DFT results

formula & space group & case & functional & remark & result \\
\hline
ordered InAs₀.₂₅P₀.₇₅ & P-43m, no. 215 & W at an interstitial site, an ordered alloy & hybrid DFT (HSE06) & - & distance from the W atom to its nearest neighbour, P (charge +4) 2.36 Å; distance from the W atom to its nearest neighbour, P (charge +3) 2.40 Å; distance from the W atom to its nearest neighbour, P (charge +2) 2.44 Å \\
bixbyite In2O3 & Ia-3 & K on In's site, S6-symmetric In site, charge -2, no free-carrier scattering, 1e20 defects/cm³ & r2SCAN + T-matrix and Boltzmann transport & this method missed its lab check on dopants that give free carriers; the defect's scattering is probably a little low; rough, as an atom is too loosely held to be harmonic & lattice thermal conductivity at 300 K (free paths limited by boundaries to 20 nm) 3.49 W/(m K); lattice thermal conductivity at 300 K (free paths limited by boundaries to 100 nm) 5.63 W/(m K); lattice thermal conductivity at 300 K (free paths limited by boundaries to 1000 nm) 9.34 W/(m K) \\
gaseous CoF(NH2) & - & name: amidofluorocobalt & B2GP-PLYP-D3(BJ)//ωB97X-D3(BJ) & not checked against measurements & vertical ionization energy 9.47 eV \\
single hafnium adatom on suspended monolayer MoTe₂ (1H polytype) without defects & - & - & HSE06+rVV10 on r2SCAN+rVV10 geometries & the same calculation in r2SCAN+rVV10 missed its lab check & binding energy (at its deepest site, against the free atom, positive if bound) 6.53 eV \\
amorphous oxide with a metal composition of In:Ga:Zn = 1:2:1 & - & H atom (neighbours Zn at 1.78 Å (which has 4 O), Ga at 2.19 Å (5 O); nearest O at 2.11 and 2.59 Å) with the most spin in its sphere at interstitial H (charge 0; as H on metal; nearest metals Zn at 1.8 Å, Ga at 2.2 Å, In at 3.2 Å, In at 3.3 Å and Ga at 3.3 Å) & LAK on r2SCAN geometries & a learned potential made the glass; the structure isn't a minimum in HSE06; this form is never the stable one in HSE06 & isotropic ¹H hyperfine coupling 975 MHz; principal ¹H hyperfine value (smallest in size) 972 MHz; principal ¹H hyperfine value (middle in size) 976 MHz; principal ¹H hyperfine value (largest in size) 978 MHz \\
CuAl₂ & I4/mcm, no. 140 & Fᵢ diffusion, at the highest saddle for diffusion in three dimensions, F next to 2 Al & DFT (r2SCAN) & - & vibrational energy ħω of F in the fixed host (lower of two modes across the path) 22 meV; vibrational energy ħω of F in the fixed host (higher of two modes across the path) 47 meV \\
oxygen vacancy (V_O) in the vicinity of the Al₂O₃/Al₀.₂₅Ga₀.₇₅N(0001) interface & - & 3.2 Å into the amorphous Al2O3 from interface 2, the N face, (000-1), of Al0.25Ga0.75N against Al2O3, at a site bonded to 3 Al & TASK & one site in one model; shallow levels aren't counted; includes a wider rearrangement of the stack; a lower structure may be missing & stable charge with the Fermi level at the VBM of Al0.25Ga0.75N 2 e; stable charge with the Fermi level at the CBM of Al0.25Ga0.75N 0.00 e \\
[CoF₂(H₂O)₄]⁰(aq) & - & octahedral, quartet & B3LYP-D4/C-PCM with no outer waters & - & highest harmonic wavenumber 3834 cm-1 \\